Calculated properties

[HSE06 on r²SCAN geometries] BN in the cubic F-43m structure with 6.25% of the B atoms replaced by Cd (5.3×10²¹ cm⁻³), neutral dopants in a periodic supercell, undoped r2SCAN lattice parameters, without SOC (remark: not checked against measurements; its carriers are neither clearly free nor bound; the valence band edge is ill-defined): calculated average position of the spin-majority impurity-derived gap band with respect to the valence band top = 0.18 eV, calculated E_min − E_VBM for the majority-spin impurity band in the gap = -0.01 eV, calculated energy above Ev of the top of the majority-spin impurity band in the band gap = 0.55 eV, occupied fraction of the impurity-derived majority-spin gap states = 100 %, weight of the majority-spin in-gap impurity states on the Cd site = 19 %, degree of localisation of the majority-spin in-gap impurity band on the atoms neighbouring Cd = 42 %
[r²SCAN] melt-quenched amorphous InGaZnO4 (quench rate 270 K/ps), In atom (neighbours O at 2.09, 2.16, 2.21, 2.24 and 2.25 Å; H at 1.97 Å; nearest metal In at 3.19 Å; 1.97 Å from the defect) at an O vacancy with one H 3.7 Å away (charge 0; as H on metal; the missing O was bonded to 2 In and 1 Ga; the metals nearest to the vacant site are In at 2.0 Å, Zn at 2.2 Å, Zn at 2.6 Å, Zn at 2.7 Å and Ga at 2.9 Å) (remark: not checked against measurements; a learned potential made the glass; it may ionize in a larger cell; this method's Ga and In couplings were 30 to 70% too small in two measured radicals; the isotropic part lacks core polarization): isotropic part of the ¹¹⁵In hyperfine tensor = 46.3 MHz, ¹¹⁵In hyperfine coupling tensor principal component (smallest in magnitude) = 40.8 MHz, A_mid(¹¹⁵In) (hyperfine principal value of intermediate magnitude) = 41.9 MHz, largest-magnitude principal value of the ¹¹⁵In hyperfine tensor = 56.3 MHz
[rev-vdW-DF2//r²SCAN+rVV10] rhodium (100) surface, bare before adsorption, with 0.9 × 10¹⁴ F atoms/cm² adsorbed, reaction F(g) → F(surface), cell area 1.15 nm² (remark: r2SCAN+rVV10 missed its lab check): mean ΔE_rxn from zero up to this coverage = -4.01 eV
[PBEsol on HSE06 geometries] β-silicon nitride, point defect Pd_Si, charge 0, spin 1, about C1 symmetry, nucleus: Si with 4 N at 1.68 to 1.74 Å, 3.07 Å from the atom with the most spin (remark: the ground state is unsure): Voronoi spin population of the atom = 0.015 electrons
[LDA on PBEsol geometries] Al3Sc (scandium trialuminide) [Pm-3m], random substitution of aluminum by silver, Al-site fraction 4%, overall site fraction 2.9/100: Fermi-level DOS per atom = 0.32 states/(eV atom)
[r²SCAN] InP (indium phosphide), (P_In + C_P) complex, charge -1, C3v symmetry, local vibrational mode: the 3rd highest of 6, 2-fold degenerate, in a phonon gap (remark: its lab check passed, but had no case like this): harmonic vibrational frequency = 253 cm^-1, vibrational wavenumber in the harmonic approximation using a cell with 64 sites and a single k point = 254 cm^-1, harmonic LVM frequency (defect carbon as ¹³C instead of ¹²C) = 252 cm^-1
[r²SCAN molecular dynamics] Br/Ge(100) at a coverage of 6.3 nm⁻² (substrate initially bare with p(2×2) buckled dimers), recoil ejection of GeBr from the surface, 7.012 eV of recoil energy imparted along the outward normal to the entire GeBr moiety, attached via 3 Ge–Ge bonds with its Ge lying 2.18 Å beneath the topmost atom, 1.28 nm² simulation cell, 0 K, single run: rise in potential energy 190.74 fs into the simulation = 4.94 eV, rise in potential energy 240.33 fs into the simulation = 5.33 eV, rise in potential energy 295.15 fs into the simulation = 5.34 eV
[r²SCAN+rVV10] V_O near the interfaces of SiO2 on polar-terminated GaN, 1.1 Å into the amorphous SiO2 from interface 2, the N face, (000-1), of GaN against SiO2, total charge 0, reaction: Si-Si + H2O → Si-OH + H-Si (remark: one path at one site in one model; an end point may not be fully relaxed; the path dips below its end; not checked against measurements): formation energy of the final state from the neutral site and gas-phase H2O = -0.15 eV
[r²SCAN+rVV10 with HSE06 band edges] ordered AlSb0.75As0.25 [P-43m], point defect Ba_Al, alloy with ordered site occupancies (remark: not converged with the cell's size; spin-orbit coupling matters here, and is left out; this method missed its lab check): charge-state transition level (0/+1) referenced to the VBM = 0.17 eV, charge-state transition level (0/+1) under the CBM = 1.25 eV
[r²SCAN with semicore states] amorphous gallium-zinc oxide (1:1 Ga:Zn), O atom (bonded to 2 Ga and 1 Zn at 1.83 to 2.05 Å), undefected host, quenched structure no. 3 (remark: such values missed their lab check; a learned potential made the glass): ¹⁷O quadrupole coupling C_Q (eQV_zz/h) = 5.04 MHz
[r²SCAN-D4//ωB97X-D3(BJ)] gas-phase addition W((CH3)3CN)2(N(CH3)2)2 + SiH2Cl2 → W(SiH2ClNC(CH3)3)((CH3)3CN)(N(CH3)2)2Cl (remark: not checked against measurements): enthalpy of reaction at 298 K = -61.8 kJ/mol
[DD-PBE0 on HSE06 geometries] θ-alumina, (Mg_Al + Hf_Al) complex, charge -1, spin 1/2, on the Al site with 6 O at a mean 1.93 Å and the Al site with 6 O at a mean 1.93 Å, about C1 symmetry, nucleus: Mg with 6 O at 1.97 to 2.19 Å, part of the defect, 3.15 Å from the atom with the most spin: ²⁵Mg quadrupolar coupling constant CQ = 6.41 MHz, Voronoi spin population of the atom = 0.000 electrons
[RPBE//r²SCAN+rVV10] bare Pt(111), reaction AlMe2* → AlMe* + Me* (further dissociation; following AlMe3 → AlMe2* + Me*; the grafted Al is bonded to three Pt of the surface), 1.07 nm² cell (remark: not checked against measurements; a ligand had already left the adsorbed group, unlike in the equation; its electronic state is in doubt; the initial surface has a lower form; the starting fragment isn't quite the equation's; the starting surface has a lower form): energy of reaction = 1.05 eV, E_rxn to the product, at the best site located = -0.09 eV
[harmonic transition-state theory on rev-vdW-DF2] the reaction AlHCl* → AlCl* + H* on Al/Ru-terminated RuAl(110) (remark: this method missed its lab check on barriers): decadic logarithm of the forward rate coefficient in s⁻¹ at 200 °C = 12.3, decadic logarithm of the forward rate coefficient in s⁻¹ at 300 °C = 12.5, decadic logarithm of the forward rate coefficient in s⁻¹ at 400 °C = 12.6
[rev-vdW-DF2] single Si_Ti antisite 5.1 Å beneath the mixed Si/Ti-terminated (210) surface of TiSi, axes labelled so that b < c < a: perpendicular height of silicon measured from the outermost atoms of the clean surface = -5.43 angstrom, Si displacement from the ideal lattice site = 0.54 angstrom, distance from the Si atom to its nearest Si neighbor = 2.30 angstrom, minimum Si–Ti interatomic distance = 2.77 angstrom, net Bader charge of Si = -0.08 e, largest host-lattice atomic displacement u_max = 0.20 angstrom
[r²SCAN+rVV10 with HSE06 band edges] Ge4SeS3 [P-1], interstitial Ta, an ordered alloy (remark: a lower state may be missing; spin-orbit coupling matters here, and is left out; less sure for a partly filled d or f shell; a charge may not be stable): charge-state transition level (+2/+3) referenced to the VBM = 0.76 eV, charge-state transition level (+2/+3) under the CBM = 0.86 eV, charge-state transition level (+1/+2) referenced to the VBM = 0.78 eV, charge-state transition level (+1/+2) under the CBM = 0.84 eV, charge-state transition level (0/+1) referenced to the VBM = 0.92 eV, charge-state transition level (0/+1) under the CBM = 0.70 eV